Formula	Space group	Theory	Result	observed
NaAgGaAlO4	Pc	r²SCAN+rVV10	calculated density 4.73 g/cm3; cohesive energy Ec 4.91 eV/atom	-
Sr6PbFe4O10Cl6	P-4m2	r²SCAN+U	calculated density 4.48 g/cm3; signed distance to the hull of all other phases (positive above) 39 meV/atom	-
Y₂PtTe₂ (yttrium platinum telluride)	R3̄m	DFT (r2SCAN)	calculated density 6.46 g/cm3; signed distance to the hull of all other phases (positive above) 343 meV/atom; cohesive energy Ec 4.91 eV/atom; density of states at the Fermi level 0.05 per eV per atom	-
Ag₇TlSe (silver thallium selenide)	I4/mmm	r²SCAN+rVV10	calculated density 9.86 g/cm3; signed distance to the hull of all other phases (positive above) 16 meV/atom; cohesive energy Ec 3.11 eV/atom; density of states at the Fermi level 0.19 per eV per atom	-
C40 VSi₂	P6₄22	DFT-PBEsol	calculated density 4.77 g/cm3; signed distance to the hull of all other phases (positive above) -208 meV/atom; density of states at the Fermi level 0.70 per eV per atom	density = 4.71 g/cm³ (CrSi2 type, X-ray density)
ordered GeSe₀.₂₅S₁.₇₅	C2/c	optB86b-vdW	calculated density 3.28 g/cm3; signed distance to the hull of all other phases (positive above) 25 meV/atom	-
RaTiO₃ (radium titanium oxide)	P4mm	DFT (r2SCAN)	calculated density 7.69 g/cm3; signed distance to the hull of all other phases (positive above) -14 meV/atom; cohesive energy Ec 6.22 eV/atom	-
Li5Ge3Sb	Amm2	DFT (r2SCAN)	calculated density 3.95 g/cm3; signed distance to the hull of all other phases (positive above) 254 meV/atom; cohesive energy Ec 2.66 eV/atom; density of states at the Fermi level 0.28 per eV per atom	-
Pb₄Ti₃GeO₁₂	I4mm	DFT (r2SCAN)	calculated density 7.78 g/cm3; signed distance to the hull of all other phases (positive above) 26 meV/atom; cohesive energy Ec 5.46 eV/atom	-
V₂IClF₄	Pmma	r²SCAN+U+rVV10	calculated density 3.72 g/cm3; density of states at the Fermi level 0.093 per eV per atom	-
W2MoS6	P3m1	r²SCAN+rVV10	calculated density 6.69 g/cm3; signed distance to the hull of all other phases (positive above) 1 meV/atom; cohesive energy Ec 5.52 eV/atom	-
Hf-Nb-In compound Hf₂Nb₂In	P4/nmm	DFT-PBEsol	calculated density 11.05 g/cm3; density of states at the Fermi level 0.86 per eV per atom	-
Be₂Si₈C₉	P4̄m2	DFT (r2SCAN)	calculated density 3.14 g/cm3; signed distance to the hull of all other phases (positive above) 28 meV/atom; cohesive energy Ec 6.24 eV/atom	-
Fe-Co-Ga compound FeCo₃Ga₄	P4/mmm	DFT (r2SCAN)	calculated density 8.88 g/cm3; signed distance to the hull of all other phases (positive above) 81 meV/atom; cohesive energy Ec 3.91 eV/atom; density of states at the Fermi level 0.24 per eV per atom	-
Ta2W2O11	C2/m	r²SCAN+U	calculated density 7.24 g/cm3; signed distance to the hull of all other phases (positive above) 15 meV/atom	-
SbNOF6	P1	r²SCAN+rVV10	calculated density 3.77 g/cm3; signed distance to the hull of all other phases (positive above) -60 meV/atom; cohesive energy Ec 3.67 eV/atom	-
Sc2Rh6B	Fm-3m	DFT (r2SCAN)	calculated density 9.44 g/cm3; signed distance to the hull of all other phases (positive above) -76 meV/atom; cohesive energy Ec 6.00 eV/atom; density of states at the Fermi level 0.59 per eV per atom	-
NaCuO2	P21/c	r²SCAN+U	calculated density 4.49 g/cm3; signed distance to the hull of all other phases (positive above) -59 meV/atom	-
Fe-Ni compound FeNi₈	Cmmm	DFT (r2SCAN)	calculated density 9.08 g/cm3; signed distance to the hull of all other phases (positive above) 2 meV/atom; cohesive energy Ec 4.71 eV/atom; density of states at the Fermi level 0.90 per eV per atom	-
benitoite-type BaZrSi₃O₉	-	DFT (r2SCAN)	calculated density 3.78 g/cm3; signed distance to the hull of all other phases (positive above) -10 meV/atom; cohesive energy Ec 6.67 eV/atom	density = 3.82 g/cm³ (bazirite, given as specific gravity)
YPtCu	Pnma	MS2	calculated density 10.49 g/cm3; density of states at the Fermi level 0.48 per eV per atom	-
Li₂In₄AlAs₃Se₄	I4̄m2	r²SCAN+rVV10	calculated density 4.77 g/cm3; signed distance to the hull of all other phases (positive above) 30 meV/atom; cohesive energy Ec 3.46 eV/atom	-
CeB (cerium boride)	Cmcm	r²SCAN+rVV10	calculated density 6.35 g/cm3; cohesive energy Ec 5.66 eV/atom; density of states at the Fermi level 1.215 per eV per atom	-
ordered In₀.₅Al₀.₅P	P4̄2c	r²SCAN+rVV10	calculated density 3.72 g/cm3; signed distance to the hull of all other phases (positive above) 7 meV/atom; cohesive energy Ec 3.91 eV/atom	-
Zn3AlSe4	P-43m	DFT (r2SCAN)	calculated density 4.68 g/cm3; signed distance to the hull of all other phases (positive above) 190 meV/atom; cohesive energy Ec 2.93 eV/atom; density of states at the Fermi level 0.32 per eV per atom	-
LaB₆ (lanthanum boride)	Pm3̄m	DFT (r2SCAN)	calculated density 4.72 g/cm3; signed distance to the hull of all other phases (positive above) -183 meV/atom; cohesive energy Ec 6.50 eV/atom; density of states at the Fermi level 0.11 per eV per atom	density = 4.76 g/cm³ (cubic, 298 K), cohesive energy = 6.249 eV per atom (atomisation enthalpy at 298 K, laser-induced fluorescence)
BeCdAs₄ (beryllium cadmium arsenide)	F222	r²SCAN+rVV10	calculated density 5.52 g/cm3; signed distance to the hull of all other phases (positive above) 108 meV/atom; cohesive energy Ec 2.99 eV/atom	-
Cs4Mg3Cl10	Cmce	DFT (r2SCAN)	calculated density 3.10 g/cm3; signed distance to the hull of all other phases (positive above) 2 meV/atom; cohesive energy Ec 3.50 eV/atom	-
C₁₄H₃F₄	P6̄	DFT (r2SCAN)	calculated density 1.96 g/cm3; signed distance to the hull of all other phases (positive above) 49 meV/atom; cohesive energy Ec 6.12 eV/atom; density of states at the Fermi level 0.07 per eV per atom	-
KLiSi2	I41/acd	DFT (r2SCAN)	calculated density 1.48 g/cm3; signed distance to the hull of all other phases (positive above) 61 meV/atom; cohesive energy Ec 3.07 eV/atom	-
LaTa7O19	P-6c2	DFT (r2SCAN)	calculated density 8.40 g/cm3; signed distance to the hull of all other phases (positive above) -14 meV/atom; cohesive energy Ec 7.42 eV/atom	-
SmHgW₂O₈ (samarium mercury tungsten oxide)	P1̄	r²SCAN+rVV10	calculated density 6.68 g/cm3	-